{"formula": "orthorhombic Nb3 Ti1", "sg": "#71", "xc": "r2SCAN+rVV10", "mean density of states in a window of roughly ±0.2 eV centred on E_F [states/eV per atom]": 1.440, "⟨v_F⟩ [10⁵ m/s]": 3.653}
{"formula": "cubic Ir1 Li1 Nb1 Tl1", "sg": "#216", "xc": "LDA", "calculated lowest direct bandgap [eV]": 1.068}